Computed values

crystal; space group; case; method; result
VMo4; C2/m; (001) surface, 10.7 Å film; PBEsol; density of states within about 0.2 eV of the Fermi energy 0.755 states/eV per atom
Co6Ga4SnGe3; C2; -; PET-OMat-S (machine-learned potential); "Hill-averaged shear modulus GH 51.33 GPa; isotropic Young's modulus in the Voigt–Reuss–Hill (VRH) scheme 135.7 GPa; maximum zone-centre phonon frequency ω_max of the modelled cell 289.5 cm-1; ΔE_mix vs. Immm Co₃Ga₂Ge₂ and Immm Co₃Ga₂Sn₂ 8.620 meV atom⁻¹; Poisson's ratio νH in the Hill approximation 0.322; longitudinal wave velocity of the polycrystalline aggregate 4.865 km s⁻¹"
Zr3RuLiZn; I4/mmm; -; r2SCAN+SOC; "density of states within about 0.4 eV of the Fermi energy 0.681 states/eV per atom; ΔE_mix vs. P4/mmm Zr₃RuZn₂ and P4/mmm Zr₃RuLi₂ -44.18 meV atom⁻¹"
InGaPSb; I212121; -; HSE06; "calculated max. energy gap near EF 1.003 eV; calculated HOMO-LUMO gap 1.003 eV"
trigonal In₃Ru₂Sc₃; P31m, #157; neutral indium self-interstitial, supercell size: 24 atoms; HSE06; density of states within about 0.4 eV of the Fermi energy 0.535 states/eV per atom
Ga3Al2P4Sb; Cm; (010) surface, 3.9 Å film; r2SCAN; electron affinity χ 3.64 eV
hafnium disulphide; -; substitutional zirconium on the hafnium site in a sheet, site fraction 1/16; r2SCAN; ionization potential 6.74 eV
orthorhombic Al₄CuPdY₂(010) slab; Amm2, #38; t_film = 10.6 Å; PBEsol; density of states within about 0.2 eV of the Fermi energy 0.495 states/eV per atom